Within HSE06 on r2SCAN geometries, an O vacancy (charge +1; the missing O was bonded to 1 Ga and 2 Zn; nearest metals Ga at 1.7 Å, Zn at 1.9 Å, Zn at 2.0 Å, Ga at 3.1 Å and Zn at 3.2 Å) in amorphous ternary oxide containing gallium and zinc in a mole ratio of 1 to 5 (remark: not checked against measurements; a learned potential made the glass; this form is never the stable one in HSE06) is found to have a standard deviation of the full EPR spectrum due to In, Ga and H hyperfine splittings of 56.8 mT, a standard deviation of the complete electron paramagnetic resonance line shape from hyperfine coupling to all indium, gallium and hydrogen nuclei but the single largest contributor of 0.3 mT and a spin participation ratio (as a fraction of a cell of about 150 atoms) of 0.051. An O vacancy (charge +1; the missing O was bonded to 3 Ga; nearest metals Ga at 1.7 Å, Ga at 2.0 Å, Ga at 2.3 Å, Ga at 3.1 Å and Ga at 3.2 Å) in amorphous-phase Ga2O3 was studied in LAK on r2SCAN geometries (remark: not checked against measurements; a learned potential made the glass; this form is never the stable one in HSE06), where its standard deviation of the full EPR spectrum due to In, Ga and H hyperfine splittings equals 130.4 mT, its standard deviation of the complete electron paramagnetic resonance line shape from hyperfine coupling to all indium, gallium and hydrogen nuclei but the single largest contributor equals 4.5 mT and its spin participation ratio (as a fraction of a cell of about 180 atoms) equals 0.025. An O vacancy (charge +1; the missing O was bonded to 1 In, 1 Ga and 1 Zn; nearest metals Ga at 1.8 Å, In at 2.3 Å, Zn at 2.6 Å, Ga at 3.4 Å and Zn at 3.5 Å) in amorphous oxide with a metal composition of In:Ga:Zn = 2:1:1 was studied in LAK on r2SCAN geometries (remark: not checked against measurements; a learned potential made the glass; it may ionize in a larger cell; this form is never the stable one in HSE06), where its standard deviation of the full EPR spectrum due to In, Ga and H hyperfine splittings equals 87.5 mT, its standard deviation of the complete electron paramagnetic resonance line shape from hyperfine coupling to all indium, gallium and hydrogen nuclei but the single largest contributor equals 44.3 mT and its spin participation ratio (as a fraction of a cell of about 170 atoms) equals 0.045. An O vacancy (charge +1; the missing O was bonded to 2 In and 1 Ga; nearest metals In at 1.7 Å, Ga at 2.0 Å, In at 2.3 Å, In at 3.0 Å and In at 3.4 Å) in amorphous oxide with a metal composition of In:Ga:Zn = 3:1:1 was studied in LAK on r2SCAN geometries (remark: not checked against measurements; a learned potential made the glass; it may ionize in a larger cell; this form is never the stable one in HSE06), where its standard deviation of the full EPR spectrum due to In, Ga and H hyperfine splittings equals 157.9 mT, its standard deviation of the complete electron paramagnetic resonance line shape from hyperfine coupling to all indium, gallium and hydrogen nuclei but the single largest contributor equals 29.2 mT and its spin participation ratio (as a fraction of a cell of about 170 atoms) equals 0.068. An O vacancy (charge +1; the missing O was bonded to 2 In and 1 Ga; nearest metals In at 1.8 Å, In at 2.1 Å, Ga at 2.6 Å, Ga at 3.2 Å and Ga at 3.4 Å) in amorphous ternary oxide containing indium and gallium in a mole ratio of 2 to 1 was studied in HSE06 on r2SCAN geometries (remark: not checked against measurements; a learned potential made the glass; this form is never the stable one in HSE06), where its standard deviation of the full EPR spectrum due to In, Ga and H hyperfine splittings equals 453.1 mT, its standard deviation of the complete electron paramagnetic resonance line shape from hyperfine coupling to all indium, gallium and hydrogen nuclei but the single largest contributor equals 50.7 mT and its spin participation ratio (as a fraction of a cell of about 180 atoms) equals 0.030. Within HSE06 on r2SCAN geometries, interstitial H (charge 0; as H on metal; nearest metals In at 2.2 Å, In at 2.6 Å, Ga at 2.6 Å, In at 2.7 Å and In at 3.0 Å) in amorphous In-Ga-Zn oxide (In:Ga:Zn = 4:1:1) (remark: not checked against measurements; a learned potential made the glass; the structure isn't a minimum in HSE06; this form is never the stable one in HSE06) is found to have a standard deviation of the full EPR spectrum due to In, Ga and H hyperfine splittings of 44.5 mT, a standard deviation of the complete electron paramagnetic resonance line shape from hyperfine coupling to all indium, gallium and hydrogen nuclei but the single largest contributor of 23.6 mT and a spin participation ratio (as a fraction of a cell of about 170 atoms) of 0.023. An O vacancy (charge +1; the missing O was bonded to 2 In and 1 Zn; nearest metals In at 2.0 Å, In at 2.1 Å, Zn at 2.1 Å, Ga at 2.9 Å and Zn at 3.4 Å) in a-InGaZnO4 obtained at a quenching rate of 3 K ps⁻¹ was studied in HSE06 on r2SCAN geometries (remark: not checked against measurements; a learned potential made the glass; this form is never the stable one in HSE06), where its standard deviation of the full EPR spectrum due to In, Ga and H hyperfine splittings equals 374.6 mT, its standard deviation of the complete electron paramagnetic resonance line shape from hyperfine coupling to all indium, gallium and hydrogen nuclei but the single largest contributor equals 101.0 mT and its spin participation ratio (as a fraction of a cell of about 170 atoms) equals 0.044. Within LAK on r2SCAN geometries, an O vacancy (charge +1; the missing O was bonded to 2 In and 1 Ga; nearest metals In at 2.1 Å, Ga at 2.5 Å, In at 2.6 Å, Zn at 3.1 Å and In at 4.0 Å) in amorphous oxide with a metal composition of In:Ga:Zn = 1:1:2 (remark: not checked against measurements; a learned potential made the glass; this form is never the stable one in HSE06) is found to have a standard deviation of the full EPR spectrum due to In, Ga and H hyperfine splittings of 501.8 mT, a standard deviation of the complete electron paramagnetic resonance line shape from hyperfine coupling to all indium, gallium and hydrogen nuclei but the single largest contributor of 13.1 mT and a spin participation ratio (as a fraction of a cell of about 160 atoms) of 0.038. Within LAK on r2SCAN geometries, an O vacancy (charge +1; the missing O was bonded to 4 In; nearest metals In at 1.9 Å, In at 2.2 Å, In at 2.7 Å, In at 2.7 Å and Zn at 3.1 Å) in amorphous In-Zn oxide (In:Zn = 1:1) (remark: not checked against measurements; a learned potential made the glass; it may ionize in a larger cell; this form is never the stable one in HSE06) is found to have a standard deviation of the full EPR spectrum due to In, Ga and H hyperfine splittings of 386.6 mT, a standard deviation of the complete electron paramagnetic resonance line shape from hyperfine coupling to all indium, gallium and hydrogen nuclei but the single largest contributor of 42.2 mT and a spin participation ratio (as a fraction of a cell of about 160 atoms) of 0.061. An O vacancy (charge +1; the missing O was bonded to 1 Ga and 2 Zn; nearest metals Ga at 1.8 Å, Zn at 2.1 Å, Zn at 2.3 Å, Zn at 3.2 Å and Ga at 3.4 Å) in amorphous Ga-Zn oxide (Ga:Zn = 1:2) was studied in r²SCAN (remark: not checked against measurements; a learned potential made the glass; it may ionize in a larger cell; this form is never the stable one in HSE06), where its standard deviation of the full EPR spectrum due to In, Ga and H hyperfine splittings equals 61.1 mT, its standard deviation of the complete electron paramagnetic resonance line shape from hyperfine coupling to all indium, gallium and hydrogen nuclei but the single largest contributor equals 4.9 mT and its spin participation ratio (as a fraction of a cell of about 160 atoms) equals 0.064. An O vacancy holding one H (charge 0; as H on metal; the missing O was bonded to 1 Ga and 2 Zn; nearest metals Zn at 1.5 Å, Zn at 2.1 Å, Ga at 2.7 Å, Ga at 3.0 Å and Ga at 3.4 Å) in amorphous Ga-Zn oxide (Ga:Zn = 1:1) was studied in HSE06 on r2SCAN geometries (remark: not checked against measurements; a learned potential made the glass; this form is never the stable one in HSE06), where its standard deviation of the full EPR spectrum due to In, Ga and H hyperfine splittings equals 70.5 mT, its standard deviation of the complete electron paramagnetic resonance line shape from hyperfine coupling to all indium, gallium and hydrogen nuclei but the single largest contributor equals 2.8 mT and its spin participation ratio (as a fraction of a cell of about 160 atoms) equals 0.037. An O vacancy (charge +1; the missing O was bonded to 3 Ga; nearest metals Ga at 1.8 Å, Ga at 2.4 Å, Ga at 2.8 Å, Ga at 2.9 Å and Ga at 3.1 Å) in amorphous oxide with a metal composition of In:Ga:Zn = 1:4:1 was studied in LAK on r2SCAN geometries (remark: not checked against measurements; a learned potential made the glass; this form is never the stable one in HSE06), where its standard deviation of the full EPR spectrum due to In, Ga and H hyperfine splittings equals 127.6 mT, its standard deviation of the complete electron paramagnetic resonance line shape from hyperfine coupling to all indium, gallium and hydrogen nuclei but the single largest contributor equals 7.5 mT and its spin participation ratio (as a fraction of a cell of about 170 atoms) equals 0.024. An O vacancy (charge +1; the missing O was bonded to 4 Zn; nearest metals Zn at 1.9 Å, Zn at 2.0 Å, Zn at 2.8 Å, Zn at 2.9 Å and Zn at 3.2 Å) in amorphous oxide with a metal composition of In:Ga:Zn = 1:3:6 was studied in r²SCAN (remark: not checked against measurements; a learned potential made the glass; this form is never the stable one in HSE06), where its standard deviation of the full EPR spectrum due to In, Ga and H hyperfine splittings equals 4.5 mT, its standard deviation of the complete electron paramagnetic resonance line shape from hyperfine coupling to all indium, gallium and hydrogen nuclei but the single largest contributor equals 3.4 mT and its spin participation ratio (as a fraction of a cell of about 150 atoms) equals 0.050. Within LAK on r2SCAN geometries, an O vacancy (charge +1; the missing O was bonded to 2 In and 1 Zn; nearest metals Zn at 1.7 Å, In at 1.8 Å, In at 2.3 Å, In at 3.3 Å and Zn at 3.6 Å) in amorphous ternary oxide containing indium and zinc in a mole ratio of 1 to 2 (remark: not checked against measurements; a learned potential made the glass; this form is never the stable one in HSE06) is found to have a standard deviation of the full EPR spectrum due to In, Ga and H hyperfine splittings of 214.5 mT, a standard deviation of the complete electron paramagnetic resonance line shape from hyperfine coupling to all indium, gallium and hydrogen nuclei but the single largest contributor of 3.1 mT and a spin participation ratio (as a fraction of a cell of about 160 atoms) of 0.063. An O vacancy holding two H (charge +1; as two H on metals; the missing O was bonded to 2 In and 2 Zn; nearest metals Zn at 1.8 Å, Zn at 2.4 Å, In at 2.5 Å, In at 2.6 Å and Zn at 2.7 Å) in amorphous ternary oxide containing indium and zinc in a mole ratio of 1 to 3 was studied in r²SCAN (remark: not checked against measurements; a learned potential made the glass; the structure isn't a minimum in HSE06; this form is never the stable one in HSE06), where its standard deviation of the full EPR spectrum due to In, Ga and H hyperfine splittings equals 14.2 mT, its standard deviation of the complete electron paramagnetic resonance line shape from hyperfine coupling to all indium, gallium and hydrogen nuclei but the single largest contributor equals 10.3 mT and its spin participation ratio (as a fraction of a cell of about 150 atoms) equals 0.081. An O vacancy (charge +1; the missing O was bonded to 3 In; nearest metals In at 1.9 Å, In at 2.2 Å, In at 2.9 Å, Zn at 3.1 Å and Zn at 3.2 Å) in amorphous ternary oxide containing indium and zinc in a mole ratio of 1 to 5 was studied in r²SCAN (remark: not checked against measurements; a learned potential made the glass; it may ionize in a larger cell; this form is never the stable one in HSE06), where its standard deviation of the full EPR spectrum due to In, Ga and H hyperfine splittings equals 212.5 mT, its standard deviation of the complete electron paramagnetic resonance line shape from hyperfine coupling to all indium, gallium and hydrogen nuclei but the single largest contributor equals 102.2 mT and its spin participation ratio (as a fraction of a cell of about 150 atoms) equals 0.077. Within LAK on r2SCAN geometries, an O vacancy holding one H (charge 0; as H on metal; the missing O was bonded to 1 In and 2 Ga; nearest metals In at 1.8 Å, Ga at 1.9 Å, Ga at 2.4 Å, Zn at 2.8 Å and In at 3.0 Å) in amorphous In-Ga-Zn oxide (In:Ga:Zn = 2:3:1) (remark: not checked against measurements; a learned potential made the glass; this form is never the stable one in HSE06) is found to have a standard deviation of the full EPR spectrum due to In, Ga and H hyperfine splittings of 118.9 mT, a standard deviation of the complete electron paramagnetic resonance line shape from hyperfine coupling to all indium, gallium and hydrogen nuclei but the single largest contributor of 70.5 mT and a spin participation ratio (as a fraction of a cell of about 170 atoms) of 0.050. Within HSE06 on r2SCAN geometries, an O vacancy (charge +1; the missing O was bonded to 2 In and 2 Zn; nearest metals In at 2.3 Å, In at 2.3 Å, Zn at 2.7 Å, Zn at 3.1 Å and In at 3.7 Å) in amorphous oxide with a metal composition of In:Ga:Zn = 2:1:2 (remark: not checked against measurements; a learned potential made the glass; it may ionize in a larger cell; this form is never the stable one in HSE06) is found to have a standard deviation of the full EPR spectrum due to In, Ga and H hyperfine splittings of 444.7 mT, a standard deviation of the complete electron paramagnetic resonance line shape from hyperfine coupling to all indium, gallium and hydrogen nuclei but the single largest contributor of 54.3 mT and a spin participation ratio (as a fraction of a cell of about 160 atoms) of 0.045. Within r²SCAN, an O vacancy (charge +1; the missing O was bonded to 3 Ga; nearest metals Ga at 2.0 Å, Ga at 2.0 Å, Ga at 2.4 Å, In at 3.4 Å and Ga at 3.7 Å) in amorphous ternary oxide containing indium and gallium in a mole ratio of 1 to 1 (remark: not checked against measurements; a learned potential made the glass; it may ionize in a larger cell; this form is never the stable one in HSE06) is found to have a standard deviation of the full EPR spectrum due to In, Ga and H hyperfine splittings of 142.4 mT, a standard deviation of the complete electron paramagnetic resonance line shape from hyperfine coupling to all indium, gallium and hydrogen nuclei but the single largest contributor of 38.6 mT and a spin participation ratio (as a fraction of a cell of about 180 atoms) of 0.022. An O vacancy holding one H (charge 0; as H on metal; the missing O was bonded to 2 Ga and 1 Zn; nearest metals Zn at 1.9 Å, Ga at 2.0 Å, Ga at 2.5 Å, Ga at 2.7 Å and Ga at 3.2 Å) in amorphous ternary oxide containing gallium and zinc in a mole ratio of 2 to 1 was studied in r²SCAN (remark: not checked against measurements; a learned potential made the glass; this form is never the stable one in HSE06), where its standard deviation of the full EPR spectrum due to In, Ga and H hyperfine splittings equals 130.0 mT, its standard deviation of the complete electron paramagnetic resonance line shape from hyperfine coupling to all indium, gallium and hydrogen nuclei but the single largest contributor equals 3.0 mT and its spin participation ratio (as a fraction of a cell of about 170 atoms) equals 0.027. Within r²SCAN, an O vacancy holding one H (charge 0; as H on metal; the missing O was bonded to 1 In and 2 Ga; nearest metals Ga at 1.9 Å, In at 2.6 Å, Ga at 2.7 Å, In at 3.0 Å and In at 3.6 Å) in amorphous In-Ga-Zn oxide (In:Ga:Zn = 1:2:1) (remark: not checked against measurements; a learned potential made the glass; this form is never the stable one in HSE06) is found to have a standard deviation of the full EPR spectrum due to In, Ga and H hyperfine splittings of 760.4 mT, a standard deviation of the complete electron paramagnetic resonance line shape from hyperfine coupling to all indium, gallium and hydrogen nuclei but the single largest contributor of 12.0 mT and a spin participation ratio (as a fraction of a cell of about 170 atoms) of 0.025. Interstitial H (charge 0; with a neutral H atom or a hole on O) in amorphous oxide with a metal composition of In:Ga:Zn = 5:1:6 was studied in HSE06 on r2SCAN geometries (remark: not checked against measurements; a learned potential made the glass; such forms are almost never the stable ones; most sites ionize in HSE06), where its average overall EPR linewidth (standard deviation) from In, Ga and H hyperfine interactions for 10 sites equals 18.0 mT, its narrowest overall EPR linewidth (standard deviation) from In, Ga and H hyperfine interactions across 10 sites equals 9.5 mT, its rms width of the whole ESR spectrum from In, Ga and H hyperfine splittings (largest of 10 sites) equals 27.1 mT and its spread in overall ESR rms width from combined In, Ga and H hfs (1σ over 10 sites) equals 5.4 mT. Within r²SCAN, an O vacancy (charge +1; the missing O was bonded to 3 In; nearest metals In at 2.0 Å, In at 2.2 Å, In at 2.3 Å, In at 3.1 Å and In at 3.6 Å) in amorphous oxide with a metal composition of In:Ga:Zn = 10:1:1 (remark: not checked against measurements; a learned potential made the glass; it may ionize in a larger cell; this form is never the stable one in HSE06) is found to have a standard deviation of the full EPR spectrum due to In, Ga and H hyperfine splittings of 254.5 mT, a standard deviation of the complete electron paramagnetic resonance line shape from hyperfine coupling to all indium, gallium and hydrogen nuclei but the single largest contributor of 57.5 mT and a spin participation ratio (as a fraction of a cell of about 180 atoms) of 0.072. Interstitial H (charge 0; as H on metal; nearest metals Zn at 1.7 Å, Zn at 1.9 Å, Zn at 2.7 Å, In at 3.0 Å and Zn at 3.1 Å) in amorphous oxide with a metal composition of In:Ga:Zn = 3:1:2 was studied in HSE06 on r2SCAN geometries (remark: not checked against measurements; a learned potential made the glass; the structure isn't a minimum in HSE06; this form is never the stable one in HSE06), where its standard deviation of the full EPR spectrum due to In, Ga and H hyperfine splittings equals 17.7 mT, its standard deviation of the complete electron paramagnetic resonance line shape from hyperfine coupling to all indium, gallium and hydrogen nuclei but the single largest contributor equals 6.7 mT and its spin participation ratio (as a fraction of a cell of about 170 atoms) equals 0.036.